Computed values

| formula | space group | case | theory | result |
|---|---|---|---|---|
| NiAg2Al3 | P4/mmm, #123 | (110) slab, 6.3 Å thick film | LDA | near-Fermi-level density of states (DOS, window half-width ≈ 0.2 eV) 0.365 states/eV per atom |
| AgTaS3 | Pnma | (001) surface, 12.3 Å film | HSE06@PBE | E_vac − E_CBM 4.86 eV |
| Zn2Cd2SSeTe2 | Pmm2 | - | MACE-MPA-0 (machine-learned potential) | E_f -0.55 eV per atom |
| yttrium orthoaluminate perovskite | - | (100) slab, 5.3 Å thick film | PBEsol | ionization energy 5.80 eV |